Computed values

compound; space group; functional; remark; ΔE_f [eV/atom]
orthorhombic Cr3MoFe2; Amm2, no. 38; SCAN+rVV10; doubtful: it includes the strain energy of another functional's geometry; 0.18
triclinic Ba4Sn3SiGe4; P1, no. 1; r2SCAN; -; -0.58
monoclinic Sr2ScZrO6; P21/c, no. 14; HSE06; doubtful: it includes the strain energy of another functional's geometry; -3.06
monoclinic Cs3RbLi2Sb2; Pm, no. 6; vdW-DF-C09; doubtful: it includes the strain energy of another functional's geometry; -0.62
monoclinic Pd3Pt3AlIn; C2/m, no. 12; optB88-vdW; -; -0.48
HfTiNbMn3; I4/mmm; BEEF-vdW; doubtful; -0.20
rhombohedral Pd3AuBi6Sb2; R-3, no. 148; PBEsol; -; -0.20
orthorhombic Zr5TiGa2C2; Amm2, no. 38; r2SCAN; -; -0.79
PtAu3; Pmmm; PET-OMat-S (machine-learned potential); -; 0.01
rhombohedral RbScS2; R-3m, no. 166; PBEsol; -; -1.79
trigonal Ti3Cu4Al2; P-3m1, no. 164; HSE06; doubtful: it includes the strain energy of another functional's geometry; -0.27
PtBi2; Pnnm; LDA; doubtful: it includes the strain energy of another functional's geometry; -0.24
tetragonal LaZr8; I4/mmm, no. 139; r2SCAN; -; 0.11
monoclinic HfTaSe2Te2; Cm, no. 8; optB86b-vdW; doubtful: it includes the strain energy of another functional's geometry; -0.79
tetragonal Ti4MoNi; P4/mmm, no. 123; HSE06; doubtful: it includes the strain energy of another functional's geometry; -0.07
trigonal YGa3Al2; P-3m1, no. 164; r2SCAN; -; -0.34
monoclinic LaPdPt3Al3; P2/m, no. 10; AM05; doubtful: it includes the strain energy of another functional's geometry; -0.99
trigonal Ba5Ta3NbO15; P3m1, no. 156; r2SCAN; -; -3.33
monoclinic Sn4GeS5Se5; Cm, no. 8; LDA; doubtful: it includes the strain energy of another functional's geometry; -0.37
Fe3Ga2SiGe3; Cmcm; SevenNet-0 (machine-learned potential); -; -0.18
Ti2CSb; P63/mmc; TM; doubtful: it includes the strain energy of another functional's geometry; -0.82
L21 TiCu2Al; -; HSE06; doubtful: it includes the strain energy of another functional's geometry; -0.30
monoclinic Ag3Al; C2/m, no. 12; PET-OMAD-S (machine-learned potential); -; -0.09
Al2Ga4N2P3As; P1; r2SCAN; -; -0.48